Compound & Symmetry & Case & Functional & Result \\
\hline
Sn2GeSiO8 & C2 & - & PBEsol & lattice constant a 7.016 Å; lattice constant b 7.009 Å; lattice constant c 7.676 Å \\
Zr2Rh2Au & P4/mbm & Nb substituting for Zr, 1 in 12 & r²SCAN & lattice constant a 7.405 Å; lattice constant c 3.249 Å; mean distance from the doped site to its 6 nearest neighbours 2.646 Å; change in volume per atom -0.640 % \\
kagome KV3Sb5 & - & - & r²SCAN & lattice constant a 5.452 Å; lattice constant c 9.210 Å \\
Na2NiH4 & I4/mmm & - & r²SCAN & lattice constant a 3.444 Å; lattice constant c 11.33 Å \\
HfPdSi & Pnma & Bi(Si) defect, on 1 of 8 sublattice sites & r²SCAN & lattice constant a 6.631 Å; lattice constant b 3.939 Å; lattice constant c 7.640 Å; mean distance from the doped site to its 9 nearest neighbours 2.830 Å; change in volume per atom 3.803 % \\
CaScGa & P4/nmm & - & r²SCAN & lattice constant a 4.759 Å; lattice constant c 6.962 Å \\
Y2Pd3ZnSi4 & P-4m2 & Fe(Pd) defect (5-fold site), on 1 of 12 sublattice sites & r²SCAN & lattice constant a 4.088 Å; lattice constant c 10.11 Å; mean distance from the doped site to its 5 nearest neighbours 2.239 Å; change in volume per atom -0.869 % \\
In3AlP2Sb2 & Cmm2 & - & HSE06 & lattice constant a 8.600 Å; lattice constant b 8.675 Å; lattice constant c 6.131 Å \\